TiGe₂O₆ (001) (C2) (17.3 Å thick film) was studied in PET-OMAD-S (machine-learned potential), where its surface energy per unit area equals 0.7 J m-2.

Within DFT-PBEsol, NiSi₂ (0001) (P3̄m1) (21.2 Å thick film) is found to have a surface energy per unit area of 1.8 J m-2.

Na₃BiO₄ (100) (I4̄2m) (13.1 Å thick film) was studied in MACE-MPA-0 (machine-learned potential), where its surface energy per unit area equals 0.6 J m-2.

Within DFT-PBE, MnFe₂Ni₃ (110) (Pmmm) (8.1 Å thick film) (remark: doubtful: it includes the strain energy of another functional's geometry) is found to have a surface energy per unit area of 2.2 J m-2.

The (110) surface of ZrTiN2 (P4/mmm) (4.5 Å film) was studied in PET-OMAD-S (machine-learned potential), where its surface energy per unit area equals 1.3 J m-2.

Within SevenNet-l3i5 (machine-learned potential), MnVN₂ (112̄0) (R3̄m) (7.2 Å thick film) is found to have a surface energy per unit area of 1.5 J m-2.

rock-salt YN (110) (8.6 Å thick film) was studied in PET-MAD-S 1.6 (machine-learned potential), where its surface energy per unit area equals 2.5 J m-2.

ZrGeSi (010) (Fdd2) (9.1 Å thick film) was studied in DFT-PBE, where its surface energy per unit area equals 1.5 J m-2.

Ti₃CuAl₂ (001) (P2/m) (20.4 Å thick film) was studied in DFT-PBEsol (remark: doubtful: it includes the strain energy of another functional's geometry), where its surface energy per unit area equals 2.0 J m-2.

Ga₂AlAs₃ (112̄0) (P3m1) (10.1 Å thick film) was studied in PBE+D3(BJ) (remark: doubtful: it includes the strain energy of another functional's geometry), where its surface energy per unit area equals 0.9 J m-2.

Within r²SCAN+rVV10, TiNiSi₂ (100) (Pmn2₁) (3.8 Å thick film) (remark: doubtful: it includes the strain energy of another functional's geometry) is found to have a surface energy per unit area of 1.8 J m-2.

The (110) surface of IrMn (P4/mmm) (9.2 Å film) was studied in MACE-MPA-0 (machine-learned potential), where its surface energy per unit area equals 2.4 J m-2.